Computed values

CdFRaSb (P4/nmm), neutral fluorine vacancy defect, 32-atom cell / DFT-HSE06 (remark: doubtful) / net spin moment of the cell: 0.500 μB / largest spin moment on one atom: 0.015 μB
BrCl₂IMn₂ (Cm), copper incorporated on the manganese sublattice (next to 3 Br and 3 Cl), 1 in 8 / DFT (LDA) (remark: doubtful: the moment doesn't fit the electron count, so bands are partly filled on this k-mesh) / net spin moment of the cell: 5.078 μB / largest spin moment on one atom: 4.309 μB